| compound | symmetry | case | theory | result |
|---|---|---|---|---|
| HfZr3O8 | Pm | - | DFT (r2SCAN) | volume 10 Å³/atom |
| (100)-oriented SnGe4Si surface | I-4m2 | slab thickness 4.1 Å, H-passivated | LAK | electron affinity 2.9 eV |